formula & space group & case & method & remark & result \\
\hline
Cu$_{2}$O(111) (bare) & - & band of the Cu-O stretch of O bonded to three Cu and Hf (mixed with the symmetric Hf-O stretch of O bonded to three Cu and Hf; the higher in wavenumber of 2 such; one mode per cell) at the reacting site after the step HfCl4 → HfCl3* + Cl*, 1.2 nm² supercell & r2SCAN+rVV10 & not checked against measurements; another termination may be more stable; the product may have lower forms & IR band intensity per simulation cell (electric field along the surface normal) 71 km/mol \\
cubic Ga$_{3}$AlP$_{4}$ & P$\bar{4}$3m, no. 215 & substitutional Co on the Ga site, ordered phase of the alloy & HSE06 & this method missed its lab check & max. stable charge state q 0.00 e; lowest stable net charge -1 e \\
hexagonal La2O3 & P-3m1 & F on O's site, on the O site with 6 La neighbours at a mean 2.73 Å, net spin 0 μB at charge +1 and 1 μB at charge 0 & HSE06 + one-dimensional multiphonon theory & from an extrapolated curve; other routes probably dominate; such values missed their lab check badly, and real capture can be far faster & direct multiphonon-emission cross section for conduction-band electron capture at 300 K, q = +1 5.5e-15 cm²; direct multiphonon-emission cross section for conduction-band electron capture at 150 K, q = +1 1.6e-15 cm²; direct multiphonon-emission cross section for conduction-band electron capture at 450 K, q = +1 9.5e-15 cm²; direct multiphonon electron capture coefficient at 300 K for the defect in charge state +1 6.3e-08 cm³/s; thermal activation energy of σ$_{n}$ near 300 K, electron capture at q = +1 0.04 eV \\
HfZrO$_{4}$ & Pc, no. 7 & substitutional Mg on the Hf site paired with substitutional C on the O site, polar orthorhombic phase, Hf and Zr in alternate (001) planes, charge -1, spin 1/2, on the O site with 2 Hf and 1 Zr at a mean 2.11 Å, about C1 symmetry, nucleus: O with 2 Zr at 2.10 to 2.21 Å, 1 Mg at 2.17 Å and 1 Hf at 2.18 Å, 2.75 Å from the atom with the most spin & DD-PBE0 on HSE06 geometries & - & a$_{iso}$(¹⁷O) -20.4 MHz; electron–nuclear dipolar coupling constant T for ¹⁷O (A∥ = A$_{iso}$ + 2T) -5.88 MHz; C$_{Q}$(¹⁷O) 1.42 MHz; local spin population from Voronoi analysis 0.042 electrons \\
cyclo[CH(CH$_{3}$)CH$_{2}$CH$_{2}$CH$_{2}$CH$_{2}$]* → cyclo[C(CH$_{3}$)CH$_{2}$CH$_{2}$CH$_{2}$CH$_{2}$]* + H* step on ZrSi$_{2}$(021) (Si termination, axes c < a < b) & - & - & optB88-vdW//rev-vdW-DF2 & the same calculation in rev-vdW-DF2 missed its lab check & E$_{TS}$ − E$_{IS}$, with the adsorbed reactant as initial state 1.16 eV; E$_{a}$,app (from the gas-phase reactant) 0.55 eV \\
F2 adsorbed on bare Cu(100) & - & coverage 0.99 per nm², reacted: split into 2 × F (on Cu), 1 F-F bond opened & r2SCAN+rVV10 & - & net atomic (Bader) charge on the original adsorbate atoms -1.42 e; Δφ upon adsorption 0.51 eV \\
amorphous mixed oxide of indium, gallium and zinc in the atomic proportions 2:1:1 & - & O vacancy with one H 2.3 Å away (charge 0; as H on metal; the missing O was bonded to 4 In; the metals nearest to the vacant site are In at 1.9 Å, In at 2.3 Å, In at 2.6 Å, In at 2.8 Å and In at 3.5 Å) & HSE06 on r2SCAN geometries & not checked against measurements; a learned potential made the glass; this form is never the stable one in HSE06 & rms width of the whole ESR spectrum from In, Ga and H hyperfine coupling 352.6 mT; square root of the second central moment of the full EPR spectrum due to In, Ga and H hyperfine interactions without the nucleus contributing most 35.2 mT; fractional spin participation ratio in a supercell of approximately 170 atoms 0.034 \\
amorphous mixed oxide of indium, gallium and zinc in the atomic proportions 1:4:1 & - & O atom (neighbours Ga at 1.85 Å (which has 5 O), Ga at 1.87 Å (5 O), Ga at 1.99 Å (5 O)), sample 5, generated by quenching, no defect introduced, smeared by 1 eV, energy axis anchored to the peak position measured for ZnO & LAK with a full core hole on r2SCAN geometries & not checked against measurements; a learned potential made the glass & O K-edge absorption cross section at the 1st of 3 peaks 0.98 Mb; absolute height of the 2nd of 3 peaks in the oxygen K-edge absorption spectrum 1.03 Mb; absolute height of the 3rd of 3 oxygen K-edge absorption peaks 0.82 Mb \\
Al$_{2}$O$_{3}$/GaN(0001) & - & Ga vacancy (charge +3; 3.4 Å into the GaN from the interface at the Ga face (0001) of GaN; nearest its centre are N at 0.6 Å, N at 1.7 Å and N at 1.7 Å) in a stack & PBEsol on HSE06 geometries & atoms' shifts narrowly missed their lab check; one small model of the interface; the glass has partly ordered; includes a wider rearrangement of the stack; atoms move off their sites & initial-state N 1s XPS shift produced by the defect at a single atomic site 3.4 Å from its center 0.44 eV; initial-state Ga 2p XPS shift produced by the defect at a single atomic site 3.4 Å from its center 0.88 eV \\
amorphous mixed oxide of indium, gallium and zinc in the atomic proportions 1:3:2 & - & Zn atom (bonded to 5 O at 1.97 to 2.20 Å), pristine, quenched model 6 & HSE06 on r2SCAN geometries & such values missed their lab check; a learned potential made the glass & C_Q(⁶⁷Zn) 15.7 MHz \\
Si(111) surface with each outermost Si atom capped by one F atom & - & C atom (bonded to H, N and C; one of 2 alike) of intact adsorbed pyridine, adsorbate coverage of 0.87 per nm² & r2SCAN on r2SCAN+rVV10 geometries & an idealized termination; less sure, as electrons probably drifted into a level that the hole pulls down & Bader charge of C with the core hole (hole charge included) -0.70 e; number of electrons gained by the adsorbate on core-hole formation from Bader analysis, which overestimates the charge transfer 0.32 \\
wurtzite AlN & P63mc & C on N's site next to Li on Al's site, charge 0, spin 1/2, about Cs symmetry, nucleus: N with 4 Al at 1.86 to 1.88 Å, 2.79 Å from the atom with the most spin, mean of 2 alike & DD-PBE0 on HSE06 geometries & this charge is never the stable one & ¹⁴N isotropic hyperfine coupling constant 2.28 MHz; dipolar hyperfine coupling T of ¹⁴N (A∥ = A$_{iso}$ + 2T) 1.57 MHz; quadrupolar coupling constant C$_{Q}$ for nitrogen-14 0.51 MHz; local spin population from Voronoi analysis 0.025 electrons \\
InAlP$_{2}$, P-4m2 phase, with 6.25% of P replaced by Te (1.4 × 10^21 cm^-3) & - & ordered alloy supercell, periodic charge-neutral doping, pristine r2SCAN lattice constants, SOC not included & HSE06 on r2SCAN geometries & this method missed its lab check & m*$_{opt}$ ∥ c (undoped host, rigid bands, same n) 0.365 mₑ; in-plane (⊥ c) electron optical mass for the rigid-band host at equal carrier concentration 0.487 mₑ \\
amorphous indium gallium oxide with an atomic In:Ga ratio of 3:1 & - & O atom (bonded to 2 In and 2 Ga; 3.99 Å from the defect) at interstitial H (charge -1; as a hydroxyl; nearest metals In at 2.4 Å, Ga at 2.6 Å, In at 2.6 Å, In at 2.7 Å and In at 2.8 Å) & r²SCAN & such values missed their lab check; a learned potential made the glass; it may ionize in a larger cell; metals trap two of the electrons, and in HSE06 such forms are almost never as stable as charge +1 & oxygen-17 quadrupolar coupling C_Q -2.83 MHz; quadrupole asymmetry parameter η 0.63 \\
amorphous indium zinc oxide with an atomic In:Zn ratio of 1:2 & - & O vacancy with one H 2.7 Å away (charge 0; as H on metal; the missing O was bonded to 1 In and 3 Zn; the metals nearest to the vacant site are Zn at 1.8 Å, Zn at 1.9 Å, Zn at 1.9 Å, In at 2.6 Å and In at 2.9 Å) & HSE06 & not checked against measurements; a learned potential made the glass; it may ionize in a larger cell & energy relative to the average of the two neighboring charge states (positive if this form is never stable) 1.32 eV \\
ligand-exchange pathway from GaH$_{2}$(CH$_{3}$) + SiH$_{4}$ to GaH$_{3}$ + SiH$_{3}$CH$_{3}$ in the gas phase & - & - & PW6B95-D3(BJ)//ωB97X-D3(BJ) & not checked against measurements & activation enthalpy at 298 K relative to the separated reactants on the singlet surface 104.8 kJ/mol \\